## 2H-Si0.5Ge0.5
PBE+SOC results
remark: doubtful: it includes the strain energy of another functional's geometry
ΔEf: 0.06 eV atom⁻¹

## ordered Mg0.5Zn0.5Te in No. 8, Cm site ordering, fraction of unlike pairs = 54%
PBEsol results
remark: doubtful: it includes the strain energy of another functional's geometry
ΔEf: -0.58 eV atom⁻¹

## Al4CaGe4Lu in No. 10
r2SCAN results
remark: doubtful: it includes the strain energy of another functional's geometry
ΔEf: -0.43 eV atom⁻¹

## Ga2IN in No. 156
PBE results
remark: doubtful: it includes the strain energy of another functional's geometry
ΔEf: 0.05 eV atom⁻¹

## Sn7Zn5 in No. 107
PET-MAD-S 1.6 (machine-learned potential) results
ΔEf: 0.20 eV atom⁻¹

## PtRu3Si5V in No. 99
MACE-MPA-0 (machine-learned potential) results
ΔEf: -0.48 eV atom⁻¹

## LiCo4PBi2 in P4/mmm
PBEsol results
ΔEf: -0.10 eV atom⁻¹

## Sr7CaHf8O24 in Pm-3m
PBE results
remark: doubtful
ΔEf: -3.36 eV atom⁻¹

## TiTaAl6 in Cmmm
PBEsol+SOC results
remark: doubtful: it includes the strain energy of another functional's geometry
ΔEf: -0.37 eV atom⁻¹

## β-N4Sn3
MACE-MPA-0+D3(BJ) (machine-learned potential) results
ΔEf: 0.15 eV atom⁻¹

## SnReSe4 in P2/m
LDA results
remark: doubtful: it includes the strain energy of another functional's geometry
ΔEf: -0.18 eV atom⁻¹

## CrN2W in No. 156
PBEsol results
remark: doubtful: it includes the strain energy of another functional's geometry
ΔEf: -0.43 eV atom⁻¹

## Ru3Pt2Ni3 in P4mm
rSCAN results
remark: doubtful: it includes the strain energy of another functional's geometry
ΔEf: 0.04 eV atom⁻¹

## GeNb3Si3Ta in No. 6
PET-MAD-S 1.6 (machine-learned potential) results
remark: doubtful: the cells may differ in a second way, such as a distortion that only some of them made, so their differences needn't come from the stated change
ΔEf: -0.35 eV atom⁻¹

## PtRhCo2 in R-3m
LDA results
remark: doubtful: it includes the strain energy of another functional's geometry
ΔEf: 0.11 eV atom⁻¹

## Co7Mo3Ti3 in No. 160
PBE results
remark: doubtful: it includes the strain energy of another functional's geometry
ΔEf: -0.17 eV atom⁻¹